Simulation summary

compound & case & theory & remark & Pt–H bond length [Å] & smallest bonded Pt–Pt distance [Å] & maximum Pt–Pt bond length [Å] & d(Pt–Si_ads) [Å] \\
\hline
bare Pt(111) & surface Pt atom (bonded to H and 9 Pt, and to Si of the adsorbate; 0.2 Å above the adsorbate-free surface's top heavy atom) beside reacted SiH2I2 (split into SiH (on Pt), H (on Pt) and 2 × I (on Pt)), coverage 0.94 per nm² & r2SCAN+rVV10 & other products may be lower & 1.74 & 2.73 & 2.97 & 2.29 \\